Computed values

With PBEsol on r²SCAN geometries, we obtain for Ge substituting for Rh at an intrinsic stacking fault (ISF) on (111) in Rh (rhodium metal) in #225 (remark: not checked against measurements) a segregation energy at the site closest to the fault plane (negative = bound) of -0.116 eV.
Calculations on Zr substituting for Ag at an intrinsic stacking fault (ISF) on (111) in Ag (silver) in #225 with r²SCAN (VASP) (remark: not checked against measurements) yield a segregation energy at the site closest to the fault plane (negative = bound) of 0.032 eV and a ΔE$_{seg}$ (most favorable site near the fault, negative = segregation favored) of 0.006 eV.
Calculations on zinc on an indium site at a coherent twin boundary (CTB) on (111) in InAs (indium arsenide) in #216 (rotation-type twin, total supercell charge -1) with PBEsol on r²SCAN geometries (remark: not checked against measurements) yield a dopant segregation energy at the site closest to the fault plane, taken from the side of the polar fault with the lower dopant energy, negative values meaning segregation is favored of 0.021 eV and a dopant segregation energy at the most favorable site near the fault, taken from the side of the polar fault with the lower dopant energy, negative values meaning segregation is favored of 0.000 eV.
Calculations on N-site Sb at the (0001) ESF in GaN (gallium nitride) in #186 (defect charge of 0) with HSE06 on r²SCAN geometries (remark: not checked against measurements) yield a segregation energy at the site closest to the fault plane (negative = bound) of -0.133 eV and a ΔE$_{seg}$ (most favorable site near the fault, negative = segregation favored) of -0.166 eV.
With rev-vdW-DF2, we obtain for sulfur substituting for a single silicon atom 0.6 Å beneath the nickel-terminated (100) surface of delta-Ni$_{2}$Si (shortest axis b, longest axis c, sulfur relaxes out of the lattice site) (remark: this method missed its lab check on pure metals) a segregation energy relative to the equivalent site 3.5 Å below the surface (negative if this site is favored) of -2.06 eV.
With HSE06 on r²SCAN geometries (VASP), we obtain for sulfur occupying the silicon site at a single Shockley fault with (3,1) stacking on the (0001) plane of SiC (silicon carbide) in #186 (polytype 4H, Zhdanov numbers along the outward normal of the Si face, net charge 0) (remark: not checked against measurements; a lower structure may be missing) a segregation energy at the site closest to the fault plane (relative to the bulk cubic site, negative if bound) of -0.060 eV.
Calculations on W_Ru at the (0001) I2 stacking fault in Ru (ruthenium) in #194 with RPBE on r²SCAN geometries (remark: not checked against measurements) yield a segregation energy at the site closest to the fault plane (negative = bound) of -0.072 eV.
With PBEsol on rescaled r²SCAN geometries (VASP), we obtain for As substituting for Au at an intrinsic stacking fault (ISF) on (111) in Au (gold) in #225 (remark: not checked against measurements) a segregation energy at the site closest to the fault plane (negative = bound) of -0.089 eV.
Calculations on indium incorporated at one Si lattice site 1.5 Å beneath the IrSi(011) surface (Si-terminated) (axes chosen so that b < a < c) with RPBE on rescaled rev-vdW-DF2 geometries (remark: the same calculation in rev-vdW-DF2 missed its lab check on pure metals; metastable, as the impurity lies lower away from the site; reference state: a whole plane shifted sideways, so it may depend on the slab's size) yield a segregation energy relative to the equivalent site 4.5 Å below the surface (negative if this site is favored) of 0.17 eV.
With HSE06 on r²SCAN geometries, we obtain for Sb on O's site at the I2 stacking fault on (0001) in ZnO in P63mc (charge -1) (remark: not checked against measurements) a dopant segregation energy at the site closest to the fault plane, taken from the side of the polar fault with the lower dopant energy, negative values meaning segregation is favored of -0.146 eV.
With HSE06 on r²SCAN geometries, we obtain for interstitial H atom at an intrinsic stacking fault (ISF) on (111) in GaSb (gallium antimonide) in #216 (defect charge of +1) (remark: not checked against measurements) a minimum segregation energy over sites in the planar fault, for the side of the polar fault on which the defect has the lower energy, negative if bound to the fault of -0.035 eV.
Calculations on Hf on Sc's site at the antiphase boundary on (111) in Al3Sc in Pm-3m (with a shift of 1/2[1-10]) with DFT-r2SCAN (remark: not checked against measurements) yield a segregation energy at the site closest to the fault plane (negative = bound) of -0.152 eV and a Δγ per 1% of sites (dilute random solution estimate) of -2.0 mJ/m².